{"compound": "cubic Ca3PbF8", "space_group": "Pm-3m", "system": "S_F defect, 1 out of 16", "method": "MS2", "remark": "doubtful: it includes the strain energy of another functional's geometry", "substitution energy [eV]": 6.06}
{"compound": "corundum-type Ga2O3", "system": "neutral V_Ga defect, cell size N_atoms = 40", "method": "DFT-PBE", "net spin moment of the cell [μB]": 2.998, "largest spin moment on one atom [μB]": 0.403}
{"compound": "delafossite CuInO2", "space_group": "R-3m", "system": "neutral In vacancy, 28-atom cell", "method": "AM05", "net spin moment of the cell [μB]": 3, "largest spin moment on one atom [μB]": 0.258}
{"compound": "orthorhombic RbKS3", "space_group": "Cmc21", "method": "revTPSS", "formation energy [eV per atom]": -0.86}
{"compound": "monoclinic Sn4S7Se", "space_group": "Pm", "method": "PET-MAD-S 1.6+D3(BJ) (machine-learned potential)", "remark": "without LO-TO splitting", "highest zone-center phonon [cm⁻¹]": 345}
{"compound": "Mg2SnSiN4", "space_group": "I-4", "method": "r²SCAN+D3(BJ)", "electron effective mass [electron masses]": 0.27}
{"compound": "monoclinic SnCSi4", "space_group": "P2/c", "method": "PET-OMat-S (machine-learned potential)", "volume [Å³ per atom]": 18.2}
{"compound": "monoclinic SnGeSb4Se4Te4", "space_group": "Cm", "system": "two-dimensional crystal, 1-layer-thick film", "method": "DFT-HSE06", "remark": "doubtful: the step to a band edge, which was taken from another method's bands, may not hold here", "electron affinity [eV]": 4.81}
{"compound": "CdCl2", "system": "Sb_Cd defect in a sheet, 25% Sb substitution", "method": "HSE06@PBE", "electron affinity [eV]": 4.20}
{"compound": "tetragonal BaHfO2S", "space_group": "P4mm", "system": "neutral V_O defect, cell size N_atoms = 30", "method": "DFT-PBEsol", "largest shift of a host atom [Å]": 0.115}
{"compound": "monoclinic BiSbS3", "space_group": "C2/m", "system": "two-dimensional crystal, 2-layer-thick film", "method": "PBE+D3(BJ)", "cleavage energy [J/m²]": 0.35}
{"compound": "monoclinic Sb4SSeTe4", "space_group": "Pm", "method": "PET-OMat-S+D3(BJ) (machine-learned potential)", "formation energy [eV per atom]": -0.17}
{"compound": "trigonal C2Si", "space_group": "P3m1", "method": "DFT-r2SCAN", "lattice constant a [Å]": 2.930, "lattice constant c [Å]": 7.176}
{"compound": "rhombohedral BiSbSeTe2", "space_group": "R3m", "system": "two-dimensional crystal, 3-layer-thick film", "method": "optB86b-vdW", "computed band gap [eV]": 0.29}
{"compound": "rhombohedral YAlO3", "space_group": "R-3c", "system": "(11-20) surface plane, 10.6 Å thick film", "method": "SCAN", "remark": "doubtful: it includes the strain energy of another functional's geometry", "surface energy [J/m²]": 1.60}
{"compound": "hexagonal Be3Y2As4", "space_group": "P-6m2", "method": "MACE-MPA-0 (machine-learned potential)", "volume [Å³ per atom]": 22.0}
{"compound": "Ti2TaNbAl12", "space_group": "Pmmm", "system": "neutral Al vacancy (site 1 of 6), 32-atom cell", "method": "DFT-r2SCAN", "density of states within about 0.4 eV of the Fermi level [states/eV per atom]": 0.412}
{"compound": "ZnGeO3 ilmenite", "system": "(11-20) surface plane, 5.0 Å thick film", "method": "HSE06@PBE", "computed smallest direct gap [eV]": 3.768}
{"compound": "BiSbSTe2", "space_group": "C2/m", "method": "MACE-MPA-0+D3(BJ) (machine-learned potential)", "volume [Å³ per atom]": 30.1}
{"compound": "GaSe", "system": "Sn_Ga defect in a sheet, 1 out of 18", "method": "DFT-PBE", "lattice constant a [Å]": 3.860, "height between the outermost atoms [Å]": 5.007, "mean distance from the doped site to its 4 nearest neighbours [Å]": 2.716, "change in area per atom [%]": 1.856}
{"compound": "tetragonal HfZrO4", "space_group": "I41/a", "system": "(110) surface plane, 7.1 Å thick film", "method": "SevenNet-0 (machine-learned potential)", "surface energy [J/m²]": 0.95}
{"compound": "thortveitite (Sc2Si2O7)", "space_group": "C2/m", "system": "(110) surface plane, 15.2 Å thick film", "method": "DFT-r2SCAN", "electron affinity [eV]": 2.85}
{"compound": "rhombohedral KRb2Au3Sb2", "space_group": "R-3m", "method": "DFT-PBEsol", "hole mass (harmonic mean over directions) [m_e]": 0.458, "shear modulus (Hill average) [GPa]": 7.32, "Young's modulus (Hill average) [GPa]": 19.60, "elastic constant C11 [GPa]": 32.04, "elastic constant C12 [GPa]": 10.82, "elastic constant C13 [GPa]": 13.74}
{"compound": "orthorhombic ZrP2", "space_group": "Pnma", "system": "neutral Zr_P defect (6-fold site), P-rich environment, 24 atoms per supercell", "method": "MACE-MPA-0 (machine-learned potential)", "formation energy [eV]": 4.17}